Calculated properties

According to DFT-r2SCAN, Zr5In2C3 [R-3m] has a net spin moment of 0.00 μB per atom.